Computed values

According to r²SCAN, Ta2MoB2 in #127 has a G of 217 GPa and an elastic modulus (E) of 522 GPa. According to r²SCAN, antiperovskite Ba3SnO in #221 has a K_0 of 41 GPa.